First-principles data

According to DFT-r2SCAN, RhMn5 (space group Cmmm) has a formation energy of -0.2 eV per atom. According to DFT-r2SCAN, In2VZr3C2 (space group P3m1) has a volume of 17 Å³ per atom. According to GW (G0W0 from PBE), alpha-Li3N (-1.2% biaxial strain in the (0001) plane) has a calculated smallest direct gap of 1.991 eV. At the LAK level, Au2NiMg3 (space group P4/mmm) shows a density of states within about 0.2 eV of the Fermi level of 0.346 states/eV per atom. At the MACE-MPA-0 (machine-learned potential) level, KRbS5 (space group Cm) shows a volume of 33 Å³ per atom. According to PBEsol+SOC, Ir2MnMo (space group P4/mmm) has a density of states within about 0.2 eV of the Fermi level of 0.589 states/eV per atom, a largest spin moment on one atom of 1.755 μB and a largest orbital moment on one atom, in size of 0.035 μB. At the PET-OMat-S (machine-learned potential) level, Ga4Sb3PS4 (space group Cm) (remark: doubtful: it relaxed to a cell whose proportions differ from the given one's by over 8%) shows a shear modulus (Hill average) of 15.84 GPa, a Young's modulus (Hill average) of 35.81 GPa, a Poisson's ratio (Hill average) of 0.130, a longitudinal speed of sound in a polycrystal of 2.963 km/s, a transverse speed of sound in a polycrystal of 1.932 km/s and an elastic Debye temperature of 212.3 K. According to DFT-HSE06, SnBePAs (space group Cc) has a volume of 21 Å³ per atom. At the DFT-HSE06 level, Al3InSb3As (space group P3m1) (remark: doubtful: it includes the strain energy of another functional's geometry) shows a formation energy of -0.3 eV per atom. At the HSEsol level, GaPd4Pt4 (space group I4/mmm) (on the lattice of Pt4Ni4Ga) shows a calculated band gap of 0.0 eV. According to AM05, VGaO2 (space group R-3m) (remark: doubtful: it includes the strain energy of another functional's geometry) has a formation energy of -1.8 eV per atom. According to SevenNet-l3i5+D3(BJ) (machine-learned potential), Zn2Cd2MgO5 (space group P1) (Cm order) has a volume of 14 Å³ per atom. At the RPA@r²SCAN level, Sr2SOCl2 (space group C2) shows a formation energy of -2.4 eV per atom. According to GW (G0W0 from r²SCAN), Li2NaCs2Br5 (space group P1) (-3% uniaxial strain along [100]) has a calculated smallest direct gap of 6.853 eV. According to DFT-PBEsol, MoO2 (space group Pa-3) (on the lattice of RuO2) has a magnetic moment of 0.4 μB per atom. At the DFT-r2SCAN level, AlIn4P4Sb (space group Imm2) shows a volume of 26 Å³ per atom. At the HSE06@PBE level, GaBN2 (space group R3m) shows a calculated smallest direct gap of 4.803 eV. At the DFT-r2SCAN level, Sc2Hf5N3 (space group R-3m) shows a volume of 16 Å³ per atom. According to MACE-MPA-0 (machine-learned potential), TaYN2O (space group Pmc2_1) has a lowest optical phonon at the zone centre (negative if imaginary) of 85.06 cm⁻¹. At the LDA (VWN) level, AlGaCo (space group P4_2/mmc) (+3% uniaxial strain along [001], other dimensions held) shows a density of states within about 0.2 eV of the Fermi level of 0.537 states/eV per atom. According to MS0, Li6PO5I (space group F-43m) (+1% biaxial strain in the (001) plane) (remark: doubtful) has a hole mass (harmonic mean over directions) of 3.223 m_e. According to DFT-r2SCAN, FeO (space group I4/mmm) (on the lattice of FeN) has a magnetic moment of 0.0 μB per atom. According to MACE-MPA-0 (machine-learned potential), ZnCo2Mn (space group R-3m) (remark: not the ground state) has a bulk modulus of 159 GPa. According to DFT-HSE06, Mg2Zn3S4Se (space group Imm2) has a calculated band gap of 3.4 eV.